At the r2SCAN level, Y5Ag2In4 [Pbam, #55] shows a nearest-neighbour Ag–In distance of 2.95 Å, a nearest-neighbour Y–Ag distance of 2.97 Å and a nearest-neighbour Y–In distance of 3.26 Å. According to r²SCAN+rVV10, Ba2SrSb2 [P-3m1, #164] has a stiffness matrix element C11 of 48.2 GPa, a stiffness matrix element C12 of 27.0 GPa, a stiffness matrix element C13 of 18.2 GPa, a stiffness matrix element C33 of 45.1 GPa, a stiffness matrix element C44 of 16.0 GPa and a stiffness matrix element C14 of -5.1 GPa.